DFT results

With DFT (r2SCAN), we obtain for a (010)-oriented surface of orthorhombic Ti3MoGa2 [Cmmm] an adsorption energy E_ads of H at the r2SCAN level of -0.621 eV.
With hybrid DFT (HSE06), we obtain for monoclinic Rb2CO3 [P21/c] a calculated electronic band gap of 5.60 eV.
With r2SCAN, against HSE06's band edges, we obtain for Zn_Al in tetragonal Al2GeTe [I-42d] an energy of the defect's acceptor level (E_VBM = 0) of 0.14 eV and a deepest defect level measured from the nearest band edge of 0.14 eV.
With r2SCAN+rVV10, we obtain for monoclinic Cd32GaSe8S24 [Cm] (non-spin-polarized) a calculated electronic band gap of 0.00 eV.
With DFT (r2SCAN), we obtain for a (10-1)-oriented surface of monoclinic Y6GaSe5 [C2/m] a surface energy γ of 0.66 J m-2.
With r2SCAN+U, we obtain for a (01-12)-oriented surface of delafossite AgFeO2 [R-3m] a surface energy γ of 0.76 J m-2.
With DFT (r2SCAN), we obtain for Vac_Zn (q = 0) in orthorhombic Sr2PtZn3 [Fmmm] a vacancy-induced change in total magnetic moment of 0.00 Bohr magnetons.
Calculations on a (0001)-oriented surface of hexagonal Zr2HgN [P63/mmc] with DFT (r2SCAN) yield a surface energy γ of 1.71 J m-2.
With DFT (r2SCAN), we obtain for O_i in alpha-Sr2V2O7 a binding energy E_b of one inserted O atom of -0.72 eV, an effective volume of one added oxygen atom of 6.2 Å3 and a net spin moment change of the simulation cell after inserting one oxygen atom of 0.00 Bohr magnetons.
Calculations on Ti_V in β-V2O5 with r2SCAN+rVV10, against HSE06's band edges yield a donor ionisation energy (E_C − E_D) of 1.86 eV, an energy of the defect's acceptor level (E_VBM = 0) of 1.03 eV, a deepest defect level measured from the nearest band edge of 1.03 eV, a defect luminescence band maximum of 1.58 eV and a classical capture barrier of 0.81 eV.
Calculations on rhombohedral Ag8V7ReF48 [R-3] with DFT (r2SCAN) yield a G of 7 GPa and an elastic modulus (E) of 18 GPa.
With DFT (r2SCAN), we obtain for MgPd4Au [Cmmm] an E_form of -0.37 eV atom⁻¹.